Calculated properties

compound, case, method, remark, result
amorphous indium gallium zinc oxide with an atomic ratio of In:Ga:Zn = 3:1:2, "O atom (bonded to 3 In and 1 Zn; 2.69 Å from the defect) at an O vacancy with one H 2.1 Å away (charge -1; as H on metal; the missing O was bonded to 3 In; the metals nearest to the vacant site are In at 1.8 Å, In at 2.1 Å, In at 2.5 Å, In at 3.7 Å and In at 3.7 Å)", r²SCAN, "not checked against measurements; a learned potential made the glass; the structure isn't a minimum in HSE06; it may ionize in a larger cell; metals trap two of the electrons, and in HSE06 such forms are almost never as stable as charge +1; without the cell's charged background, about 0.2 eV higher per unit of positive charge; with the core hole its sign may differ", initial-state O 1s core-level binding energy shift relative to the O average in the defect-free film -0.10 eV; initial-state oxygen 1s core-electron binding energy minus that of the same atom without the defect 0.17 eV
amorphous Ga-Zn oxide (Ga:Zn = 1:5), "O atom (bonded to 4 Zn; 2.95 Å from the defect) at an O vacancy with one H 2.1 Å away (charge -1; as H on metal; the missing O was bonded to 1 Ga and 2 Zn; the metals nearest to the vacant site are Ga at 1.4 Å, Zn at 1.7 Å, Zn at 1.7 Å, Zn at 2.9 Å and Ga at 3.2 Å)", r²SCAN, "not checked against measurements; a learned potential made the glass; metals trap two of the electrons, and in HSE06 such forms are almost never as stable as charge +1; without the cell's charged background, about 0.2 eV higher per unit of positive charge; with the core hole its sign may differ", initial-state O 1s core-level binding energy shift relative to the O average in the defect-free film -0.23 eV; initial-state oxygen 1s core-electron binding energy minus that of the same atom without the defect -0.12 eV
amorphous indium gallium zinc oxide with an atomic ratio of In:Ga:Zn = 1:2:1, "O atom (of a hydroxyl; neighbours Ga at 1.96 Å (which has 5 O), Ga at 2.22 Å (5 O), In at 2.29 Å (4 O); H at 0.972 Å; 0.97 Å from the defect) at interstitial H (charge -1; as a hydroxyl; nearest metals Ga at 2.5 Å, Ga at 2.5 Å, Ga at 2.8 Å, In at 2.8 Å and In at 3.0 Å)", r²SCAN, "not checked against measurements; a learned potential made the glass; it may ionize in a larger cell; metals trap two of the electrons, and in HSE06 such forms are almost never as stable as charge +1; includes a lasting rearrangement of the glass; without the cell's charged background, about 0.2 eV higher per unit of positive charge; with the core hole its sign may differ", initial-state O 1s core-level binding energy shift relative to the O average in the defect-free film 1.11 eV; initial-state oxygen 1s core-electron binding energy minus that of the same atom without the defect 1.35 eV
In2O3 (amorphous), "O atom (bonded to 4 In; 3.41 Å from the defect) at an O vacancy with one H 2.5 Å away (charge -1; as H on metal; the missing O was bonded to 3 In; the metals nearest to the vacant site are In at 1.7 Å, In at 2.0 Å, In at 2.5 Å, In at 3.3 Å and In at 4.0 Å)", r²SCAN, "not checked against measurements; a learned potential made the glass; it may ionize in a larger cell; metals trap two of the electrons, and in HSE06 such forms are almost never as stable as charge +1; without the cell's charged background, about 0.2 eV higher per unit of positive charge; with the core hole its sign may differ", initial-state O 1s core-level binding energy shift relative to the O average in the defect-free film -0.43 eV; initial-state oxygen 1s core-electron binding energy minus that of the same atom without the defect -0.06 eV
amorphous indium gallium zinc oxide with an atomic ratio of In:Ga:Zn = 1:3:6, "O atom (bonded to 1 In, 1 Ga and 1 Zn; 2.47 Å from the defect) at interstitial H (charge -1; as H on metal; nearest metals Zn at 1.6 Å, In at 2.2 Å, Zn at 2.6 Å, Ga at 2.7 Å and Ga at 3.1 Å)", r²SCAN, "not checked against measurements; a learned potential made the glass; usually not the lowest form at this charge; includes a lasting rearrangement of the glass; without the cell's charged background, about 0.2 eV higher per unit of positive charge; with the core hole its sign may differ", initial-state O 1s core-level binding energy shift relative to the O average in the defect-free film -0.20 eV; initial-state oxygen 1s core-electron binding energy minus that of the same atom without the defect -0.05 eV
amorphous In-Ga-O with In:Ga = 3:1, "O atom (bonded to 4 In; 3.76 Å from the defect) at interstitial H (charge -1; as H on metal; nearest metals Ga at 1.6 Å, In at 2.3 Å, In at 3.0 Å, Ga at 3.4 Å and In at 3.5 Å)", r²SCAN, "not checked against measurements; a learned potential made the glass; usually not the lowest form at this charge; includes a lasting rearrangement of the glass; without the cell's charged background, about 0.2 eV higher per unit of positive charge; with the core hole its sign may differ", initial-state O 1s core-level binding energy shift relative to the O average in the defect-free film -0.19 eV; initial-state oxygen 1s core-electron binding energy minus that of the same atom without the defect 0.10 eV
amorphous In-Ga oxide (In:Ga = 1:2), "O atom (bonded to 1 In and 2 Ga; 3.44 Å from the defect) at interstitial H (charge -1; as a hydroxyl; nearest metals Ga at 2.5 Å, Ga at 2.5 Å, Ga at 2.5 Å, Ga at 2.6 Å and In at 2.8 Å)", r²SCAN, "not checked against measurements; a learned potential made the glass; metals trap two of the electrons, and in HSE06 such forms are almost never as stable as charge +1; includes a lasting rearrangement of the glass; without the cell's charged background, about 0.2 eV higher per unit of positive charge; with the core hole its sign may differ", initial-state O 1s core-level binding energy shift relative to the O average in the defect-free film -0.24 eV; initial-state oxygen 1s core-electron binding energy minus that of the same atom without the defect -0.19 eV
amorphous In-Ga-Zn oxide (In:Ga:Zn = 3:2:1), "O atom (bonded to 1 In and 2 Ga; 3.41 Å from the defect) at an O vacancy holding one H (charge +1; as H on metal; the missing O was bonded to 1 In, 1 Ga and 1 Zn; nearest metals Ga at 1.7 Å, In at 2.0 Å, Zn at 3.2 Å, Ga at 3.2 Å and In at 3.7 Å)", r²SCAN, "not checked against measurements; a learned potential made the glass; includes a lasting rearrangement of the glass; without the cell's charged background, about 0.2 eV higher per unit of positive charge; with the core hole its sign may differ", initial-state O 1s core-level binding energy shift relative to the O average in the defect-free film 0.09 eV; initial-state oxygen 1s core-electron binding energy minus that of the same atom without the defect 0.18 eV
amorphous In-Ga-Zn oxide (In:Ga:Zn = 5:1:6), "O atom (bonded to 1 Ga and 2 Zn; 2.77 Å from the defect) at an O vacancy with one H 2.6 Å away (charge -1; as H on metal; the missing O was bonded to 2 In and 2 Zn; the metals nearest to the vacant site are In at 1.6 Å, In at 1.9 Å, Zn at 2.6 Å, Zn at 2.7 Å and Zn at 2.9 Å)", r²SCAN, "not checked against measurements; a learned potential made the glass; it may ionize in a larger cell; metals trap two of the electrons, and in HSE06 such forms are almost never as stable as charge +1; without the cell's charged background, about 0.2 eV higher per unit of positive charge; with the core hole its sign may differ", initial-state O 1s core-level binding energy shift relative to the O average in the defect-free film -0.87 eV; initial-state oxygen 1s core-electron binding energy minus that of the same atom without the defect -0.23 eV
amorphous Ga-Zn-O with Ga:Zn = 1:1, "O atom (bonded to 1 Ga and 2 Zn; 3.05 Å from the defect) at an O vacancy (charge 0; the missing O was bonded to 1 Ga and 3 Zn; nearest metals Zn at 1.6 Å, Ga at 1.6 Å, Zn at 1.8 Å, Ga at 3.0 Å and Zn at 3.0 Å)", r²SCAN, not checked against measurements; a learned potential made the glass; with the core hole its sign may differ, initial-state O 1s core-level binding energy shift relative to the O average in the defect-free film -0.67 eV; initial-state oxygen 1s core-electron binding energy minus that of the same atom without the defect 0.01 eV
reduced-density amorphous InGaZnO4 (ρ = 4.75 g cm⁻³), "O atom (bonded to 3 Ga; 3.12 Å from the defect) at an O vacancy (charge +2; the missing O was bonded to 2 Ga and 2 Zn; nearest metals Ga at 1.7 Å, Zn at 2.1 Å, Ga at 2.5 Å, Zn at 2.7 Å and Ga at 3.1 Å)", r²SCAN, "not checked against measurements; a learned potential made the glass; includes a lasting rearrangement of the glass; without the cell's charged background, about 0.2 eV higher per unit of positive charge; with the core hole its sign may differ", initial-state O 1s core-level binding energy shift relative to the O average in the defect-free film 0.66 eV; initial-state oxygen 1s core-electron binding energy minus that of the same atom without the defect 0.31 eV
amorphous In-Zn-O with In:Zn = 1:5, "O atom (neighbours Zn at 1.97 Å (which has 4 O), Zn at 2.01 Å (5 O), Zn at 2.01 Å (4 O), In at 2.21 Å (5 O)), undefected host, quenched structure no. 4", r²SCAN, not checked against measurements; a learned potential made the glass, initial-state O 1s core-level binding energy shift relative to the O average in the defect-free film 0.05 eV
amorphous Ga-Zn-O with Ga:Zn = 5:1, "O atom (bonded to 2 Ga and 1 Zn; 3.56 Å from the defect) at an O vacancy holding one H (charge +1; as H on metal; the missing O was bonded to 3 Ga; nearest metals Ga at 1.9 Å, Ga at 2.0 Å, Ga at 2.3 Å, Ga at 3.4 Å and Ga at 3.4 Å)", r²SCAN, "not checked against measurements; a learned potential made the glass; without the cell's charged background, about 0.2 eV higher per unit of positive charge; with the core hole its sign may differ", initial-state O 1s core-level binding energy shift relative to the O average in the defect-free film 0.01 eV; initial-state oxygen 1s core-electron binding energy minus that of the same atom without the defect 0.18 eV
amorphous In-Ga-Zn oxide (In:Ga:Zn = 1:4:1), "O atom (bonded to 2 In and 2 Ga; to 1 In and 2 Ga without the defect; 3.11 Å from the defect) at interstitial H (charge -1; as H on metal; nearest metals Ga at 1.8 Å, In at 1.9 Å, Ga at 2.8 Å, Ga at 3.0 Å and Zn at 3.2 Å)", r²SCAN, "not checked against measurements; a learned potential made the glass; usually not the lowest form at this charge; without the cell's charged background, about 0.2 eV higher per unit of positive charge; with the core hole its sign may differ", initial-state O 1s core-level binding energy shift relative to the O average in the defect-free film -0.18 eV; initial-state oxygen 1s core-electron binding energy minus that of the same atom without the defect 0.13 eV
amorphous Ga-Zn-O with Ga:Zn = 2:1, "O atom (bonded to 3 Ga; 3.63 Å from the defect) at interstitial H (charge -1; as H on metal; nearest metals Ga at 1.5 Å, Zn at 2.4 Å, Ga at 2.5 Å, Ga at 2.9 Å and Ga at 3.3 Å)", r²SCAN, "not checked against measurements; a learned potential made the glass; usually not the lowest form at this charge; without the cell's charged background, about 0.2 eV higher per unit of positive charge; with the core hole its sign may differ", initial-state O 1s core-level binding energy shift relative to the O average in the defect-free film 0.01 eV; initial-state oxygen 1s core-electron binding energy minus that of the same atom without the defect -0.28 eV
amorphous In-Zn oxide (In:Zn = 5:1), "O atom (bonded to 3 In; 2.69 Å from the defect) at interstitial H (charge -1; as H on metal; nearest metals Zn at 1.7 Å, In at 2.2 Å, In at 2.4 Å, Zn at 3.1 Å and In at 3.1 Å)", r²SCAN, "not checked against measurements; a learned potential made the glass; usually not the lowest form at this charge; includes a lasting rearrangement of the glass; without the cell's charged background, about 0.2 eV higher per unit of positive charge; with the core hole its sign may differ", initial-state O 1s core-level binding energy shift relative to the O average in the defect-free film -0.08 eV; initial-state oxygen 1s core-electron binding energy minus that of the same atom without the defect 0.03 eV
amorphous indium gallium zinc oxide with an atomic ratio of In:Ga:Zn = 1:1:2, "O atom (bonded to 2 In, 1 Ga and 1 Zn; 3.22 Å from the defect) at an O vacancy (charge +2; the missing O was bonded to 1 Ga and 3 Zn; nearest metals Zn at 1.7 Å, Zn at 2.4 Å, Ga at 2.4 Å, Zn at 3.0 Å and Ga at 3.3 Å)", r²SCAN, "not checked against measurements; a learned potential made the glass; includes a lasting rearrangement of the glass; without the cell's charged background, about 0.2 eV higher per unit of positive charge; with the core hole its sign may differ", initial-state O 1s core-level binding energy shift relative to the O average in the defect-free film 0.28 eV; initial-state oxygen 1s core-electron binding energy minus that of the same atom without the defect 0.16 eV
amorphous In-Zn oxide (In:Zn = 2:1), "O atom (bonded to 4 In; 2.80 Å from the defect) at an O vacancy holding one H (charge +1; as H on metal; the missing O was bonded to 3 In; nearest metals In at 1.7 Å, In at 2.0 Å, In at 3.3 Å, Zn at 3.5 Å and In at 3.6 Å)", r²SCAN, "not checked against measurements; a learned potential made the glass; includes a lasting rearrangement of the glass; without the cell's charged background, about 0.2 eV higher per unit of positive charge; with the core hole its sign may differ", initial-state O 1s core-level binding energy shift relative to the O average in the defect-free film -0.11 eV; initial-state oxygen 1s core-electron binding energy minus that of the same atom without the defect -0.05 eV
amorphous In-Ga-O with In:Ga = 1:1, "O atom (bonded to 1 In and 2 Ga; 2.94 Å from the defect) at an O vacancy holding two H (charge 0; as two H on metals; the missing O was bonded to 2 In and 1 Ga; nearest metals Ga at 1.7 Å, In at 2.2 Å, In at 2.2 Å, In at 3.6 Å and Ga at 3.7 Å)", r²SCAN, not checked against measurements; a learned potential made the glass; with the core hole its sign may differ, initial-state O 1s core-level binding energy shift relative to the O average in the defect-free film 0.41 eV; initial-state oxygen 1s core-electron binding energy minus that of the same atom without the defect 0.06 eV
amorphous indium gallium zinc oxide with an atomic ratio of In:Ga:Zn = 2:1:2, "O atom (bonded to 1 In, 1 Ga and 2 Zn; 2.99 Å from the defect) at an O vacancy holding two H (charge 0; as two H on metals; the missing O was bonded to 2 In and 1 Zn; nearest metals Zn at 2.0 Å, In at 2.1 Å, Zn at 2.9 Å, In at 3.1 Å and Zn at 3.4 Å)", r²SCAN, not checked against measurements; a learned potential made the glass; includes a lasting rearrangement of the glass; with the core hole its sign may differ, initial-state O 1s core-level binding energy shift relative to the O average in the defect-free film 0.23 eV; initial-state oxygen 1s core-electron binding energy minus that of the same atom without the defect -0.26 eV
amorphous indium gallium zinc oxide with an atomic ratio of In:Ga:Zn = 10:1:1, "O atom (bonded to 4 In; 2.66 Å from the defect) (the higher in shift of 2 such) at an O vacancy with one H 3.1 Å away (charge -1; as H on metal; the missing O was bonded to 4 In; the metals nearest to the vacant site are In at 1.7 Å, In at 1.9 Å, In at 2.2 Å, In at 3.1 Å and In at 3.7 Å)", r²SCAN, "not checked against measurements; a learned potential made the glass; it may ionize in a larger cell; metals trap two of the electrons, and in HSE06 such forms are almost never as stable as charge +1; without the cell's charged background, about 0.2 eV higher per unit of positive charge; with the core hole its sign may differ", initial-state O 1s core-level binding energy shift relative to the O average in the defect-free film 0.34 eV; initial-state oxygen 1s core-electron binding energy minus that of the same atom without the defect -0.18 eV
amorphous indium gallium zinc oxide with an atomic ratio of In:Ga:Zn = 3:1:1, "O atom (bonded to 3 In and 1 Ga; 3.21 Å from the defect) at an O vacancy (charge 0; the missing O was bonded to 4 In; nearest metals In at 1.8 Å, In at 2.1 Å, In at 2.4 Å, In at 2.6 Å and In at 3.8 Å)", r²SCAN, not checked against measurements; a learned potential made the glass; with the core hole its sign may differ, initial-state O 1s core-level binding energy shift relative to the O average in the defect-free film -0.06 eV; initial-state oxygen 1s core-electron binding energy minus that of the same atom without the defect -0.13 eV
amorphous indium gallium zinc oxide with an atomic ratio of In:Ga:Zn = 4:1:1, "O atom (bonded to 4 In; 2.35 Å from the defect) at an O vacancy (charge +2; the missing O was bonded to 4 In; nearest metals In at 2.0 Å, In at 2.3 Å, In at 2.5 Å, In at 2.6 Å and In at 3.1 Å)", r²SCAN, "not checked against measurements; a learned potential made the glass; includes a lasting rearrangement of the glass; without the cell's charged background, about 0.2 eV higher per unit of positive charge; with the core hole its sign may differ", initial-state O 1s core-level binding energy shift relative to the O average in the defect-free film 0.52 eV; initial-state oxygen 1s core-electron binding energy minus that of the same atom without the defect 0.65 eV
amorphous In-Ga-Zn oxide (In:Ga:Zn = 5:1:3), "O atom (bonded to 3 In and 1 Zn; 2.75 Å from the defect) (the higher in shift of 2 such) at an O vacancy with one H 2.5 Å away (charge -1; as H on metal; the missing O was bonded to 2 In, 1 Ga and 1 Zn; the metals nearest to the vacant site are In at 1.8 Å, In at 1.9 Å, In at 2.7 Å, In at 3.3 Å and Ga at 3.6 Å)", r²SCAN, "not checked against measurements; a learned potential made the glass; it may ionize in a larger cell; metals trap two of the electrons, and in HSE06 such forms are almost never as stable as charge +1; without the cell's charged background, about 0.2 eV higher per unit of positive charge; with the core hole its sign may differ", initial-state O 1s core-level binding energy shift relative to the O average in the defect-free film 0.40 eV; initial-state oxygen 1s core-electron binding energy minus that of the same atom without the defect -0.03 eV